{"formula": "ScLa₂Ge₂", "case": "thin (100)-oriented layer, about 8 Å thick (on the ordered crystal's own axes), with Y for the outermost La", "xc": "MS0", "workfunction [eV]": 2.95}
{"formula": "BiZr₂O₂(101) surface", "sg": "#139", "case": "10.6 Å film", "xc": "DFT (r2SCAN)", "density of states within about 0.2 eV of the Fermi energy [states/eV per atom]": 0.362}
{"formula": "Ni₄Pd₃PtSi₈", "sg": "#6", "xc": "r2SCAN+SOC", "density of states within about 0.4 eV of the Fermi energy [states/eV per atom]": 0.258}
{"formula": "In₂ScN₃", "sg": "#164", "case": "Ti substitutional on Sc, 1 in 4", "xc": "DFT (PBEsol)", "remark": "doubtful: the moment doesn't fit the electron count, so bands are partly filled on this k-mesh", "net spin magnetic moment per cell [Bohr magnetons]": 0.833, "maximum local spin moment [Bohr magnetons]": 0.467}
{"formula": "CoRu₄(101̄1) surface", "sg": "#166", "case": "9.1 Å film", "xc": "PET-OMat-S (machine-learned potential)", "γ_surf [J/m2]": 2.68}
{"formula": "Nb₃ZrCN₃", "sg": "#156", "xc": "hybrid DFT (HSE06)", "calculated VBM–CBM gap [eV]": 0.00}
{"formula": "Ga₃InSe₃S", "case": "2D slab", "xc": "r2SCAN+D3(BJ)", "remark": "doubtful", "valence band maximum below the vacuum level [eV]": 6.15}
{"formula": "Al₃Au₂RhZrHf₂(010) surface", "sg": "#38", "case": "5.8 Å film", "xc": "optB88-vdW", "remark": "doubtful: it includes the strain energy of another functional's geometry", "γ_surf [J/m2]": 2.10}
{"formula": "CrV", "sg": "#227", "xc": "DFT (LDA)", "calculated VBM–CBM gap [eV]": 0.00}
{"formula": "LaYAu4", "sg": "P4/mmm", "xc": "DFT (PBEsol)", "compression modulus [GPa]": 101}
{"formula": "Sn₂Ir₂Ba(100) surface", "sg": "#129", "case": "9.1 Å film", "xc": "DFT (r2SCAN)", "workfunction [eV]": 3.60}
{"formula": "TiHf₂CN₂", "sg": "#164", "case": "Zr substitutional on Hf, 1 in 8", "xc": "MACE-MPA-0 (machine-learned potential)", "substitution energy [eV]": 0.33}
{"formula": "Ca3ZnN", "sg": "Pm-3m", "case": "S substituting for N, 1 in 8", "xc": "hybrid DFT (HSE06)", "density of states within about 0.4 eV of the Fermi energy [states/eV per atom]": 0.467}
{"formula": "Ni₈LaCa₃", "sg": "#160", "case": "neutral Ca-site vacancy (next to 3 Ca, 1 La and 12 Ni), 36-atom cell", "xc": "DFT (r2SCAN)", "density of states within about 0.4 eV of the Fermi energy [states/eV per atom]": 0.781}
{"formula": "Co3Ni", "sg": "Pmmn", "case": "(100) surface, 11.9 Å film", "xc": "DFT (PBEsol)", "workfunction [eV]": 5.17}
{"formula": "GeSb₂Te₄ (GST124)", "sg": "#160", "xc": "rev-vdW-DF2", "calculated max. energy gap near EF [eV]": 0.272, "calculated energy gap between occupied and unoccupied states [eV]": 0.272}